Computed values

tetragonal AgAlSe₂(110)/cubic AlAs(110) interface / r²SCAN+rVV10 (remark: this method missed its lab check) / VBM of the film relative to the substrate -0.34 eV / CBM of the film relative to the substrate -0.24 eV
cubic InAs(100)/cubic ZnTe(100) interface, lattice match 2 / r²SCAN+rVV10 / VBM of the film relative to the substrate -0.25 eV